Calculated properties

bixbyite In2O3 (Ia-3), interstitial N, charge +1, spin 1, about C1 symmetry, nucleus: N with 1 O at 1.25 Å and 3 In at 2.25 to 2.42 Å, part of the defect and with the most spin
functional: HSE
¹⁴N Fermi contact hyperfine constant: 17.4 MHz
¹⁴N anisotropic hyperfine constant b (A∥ = a + 2b): -16.3 MHz
e²Qq/h (¹⁴N): 1.78 MHz
quadrupolar asymmetry parameter ηQ: 0.39
net spin within the atom's Voronoi cell: 1.130 electrons
spin-up minus spin-down s occupation in the atom's PAW sphere: 0.026 electrons

β-Si3N4 (P63/m), B on Si's site next to a vacancy of N, charge -1, spin 1/2, on the N site with 3 Si at a mean 1.73 Å, about Cs symmetry, nucleus: N with 3 Si at 1.71 to 1.80 Å, 1.8 Å from the atom with the most spin, mean of 2 alike
functional: HSE
remark: this charge is never the stable one
¹⁴N Fermi contact hyperfine constant: 22.8 MHz
¹⁴N anisotropic hyperfine constant b (A∥ = a + 2b): 1.37 MHz
e²Qq/h (¹⁴N): -2.25 MHz
quadrupolar asymmetry parameter ηQ: 0.13
net spin within the atom's Voronoi cell: 0.035 electrons
spin-up minus spin-down s occupation in the atom's PAW sphere: 0.007 electrons

orthorhombic N2OSi2 (#36), Si vacancy defect neighboring a F substitutional on O, charge -2, spin 1/2, about C1 symmetry, nucleus: N with 2 Si at 1.62 Å, 3.11 Å from the atom with the most spin
functional: r2SCAN on HSE06 geometries
remark: in a test radical the isotropic part was over 25% off the all-electron value
¹⁴N Fermi contact hyperfine constant: 10.3 MHz
¹⁴N anisotropic hyperfine constant b (A∥ = a + 2b): 2.09 MHz

wurtzite GaN (P63mc), Na on Ga's site, charge 0, spin 1, about Cs symmetry, nucleus: N with 3 Ga at 1.94 to 1.96 Å and 1 Na at 2.25 Å, with the most spin, mean of 2 alike
functional: r2SCAN on HSE06 geometries
remark: in a test radical the isotropic part was over 25% off the all-electron value
¹⁴N Fermi contact hyperfine constant: 22.7 MHz
¹⁴N anisotropic hyperfine constant b (A∥ = a + 2b): 16.3 MHz

wurtzite AlN (P63mc), Al on N's site, charge -1, spin 1/2, about Cs symmetry, nucleus: N with 4 Al at 1.84 to 1.90 Å, 3.21 Å from the atom with the most spin, mean of 2 alike
functional: DD-PBE0 on HSE06 geometries
¹⁴N Fermi contact hyperfine constant: 3.61 MHz
¹⁴N anisotropic hyperfine constant b (A∥ = a + 2b): 0.65 MHz
e²Qq/h (¹⁴N): -0.85 MHz
net spin within the atom's Voronoi cell: 0.013 electrons

hexagonal BN, H at an interstitial site neighboring a B vacancy defect, at the measured lattice, charge 0, spin 1, about C2v symmetry, nucleus: N with 2 B at 1.40 Å, with the most spin, mean of 2 alike
functional: r2SCAN on HSE06 geometries
remark: in a test radical the isotropic part was over 25% off the all-electron value
¹⁴N Fermi contact hyperfine constant: 41.1 MHz
¹⁴N anisotropic hyperfine constant b (A∥ = a + 2b): 20.1 MHz

cubic AsGa, As vacancy defect neighboring a N substitutional on As, charge 0, spin 1/2, about C1 symmetry, nucleus: N with 4 Ga at 2.04 to 2.07 Å, part of the defect, 2.07 Å from the atom with the most spin
functional: PBEsol on HSE06 geometries
remark: this charge is never the stable one
¹⁴N Fermi contact hyperfine constant: 36.1 MHz
¹⁴N anisotropic hyperfine constant b (A∥ = a + 2b): 2.72 MHz
e²Qq/h (¹⁴N): -0.46 MHz
net spin within the atom's Voronoi cell: 0.072 electrons